| Compound | System | Functional | Remark | Common logarithm of the rate constant of the back reaction in s⁻¹ per site, at 300 °C and unit coverages |
|---|---|---|---|---|
| the reaction SiH4* + I* → SiH3* + HI* on Si-terminated TaSi2(10-12) precovered with 6.5 I per nm² | 1.53 nm² cell | harmonic transition-state theory on optB88-vdW//rev-vdW-DF2 | the same calculation in rev-vdW-DF2 missed its lab check on clean surfaces' barriers; the surface itself rearranges; an adsorbed state may be short-lived; the layer rearranges into a higher form than its reference, and a lower one may exist; the barrier may be far too high, as the path may not begin at the reactant's lowest pose; the search may have missed a lower arrangement of the layer | 5.6 |
| H2* dissociation to 2 H* on tetragonal-phase WSi2(112) (Si-terminated, 9.6 N/nm² precoverage) | slab area 1.24 × 10⁻¹⁴ cm² per cell | harmonic transition-state theory on rev-vdW-DF2 | this method missed its lab check on clean surfaces' barriers; the surface itself rearranges; the layer has a lower arrangement that the search missed; counts from the reactant's rearranged layer; the top may be too high, as its layer is in a higher form than the reactant's; may include a further rebuilding of the surface | -20.2 |
| the reaction HI* + F* → HF* + I* on Ru(0001) precovered with 11.8 F per nm² | 1.02 nm² cell | harmonic transition-state theory on RPBE//rev-vdW-DF2 | an adsorbed state may be short-lived; the barrier may be far too high, as the top wasn't joined to the reactant; a lower path, on which other bonds change too, may exist; no saddle, as the path falls straight to the products | -8.9 |
| MoOCl4* → MoCl4* + O* on Mo(110) already carrying 10.7 × 10¹⁴ CO/cm² | slab area 1.12 × 10⁻¹⁴ cm² per cell | harmonic transition-state theory on rev-vdW-DF2 | this method missed its lab check on clean surfaces' barriers; it may split as it lands; a ligand has nearly left the adsorbed molecule; the layer rearranges into a higher form than its reference, and a lower one may exist; only an estimate, as no saddle converged | -2.2 |